Computed values

We ran EV93 on the (100) surface of In<sub>2</sub>Al<sub>3</sub>P<sub>3</sub>As<sub>2</sub> (Imm2) (thickness t = 8.1 Å) and found that its IP is 5.09 eV. When a film, in (100) orientation, of Co<sub>3</sub>PtPd<sub>2</sub> (~11 Å thick, indexed on the ordered crystal's axes, outermost Pd replaced by Ir) is calculated with DFT-PBEsol, the work function Φ is 5.31 eV. When B2 CoFe (Pm-3m) is calculated with PBEsol+DMFT, the maximum long-time d-shell magnetic moment in the paramagnetic phase is 2.321 μ_B and the highest instantaneous on-site magnetic moment of the d electrons is 2.622 μ_B. We ran WC on the (110) surface of Nb2Ru3Al (P4/mmm) (6.6 Å film) and found that its work function Φ is 4.36 eV.